Computed values

Crystal	Symmetry	Theory	Mixing enthalpy with respect to Fd-3m Ge3N4 and Fd-3m Si3N4 [meV/atom]
ordered Si2.5Ge0.5N4	No. 166	PBEsol	36.97